Computed values

At the PBE level, AlBiO3 (R3m) shows a V/N of 11.5 Å3/atom.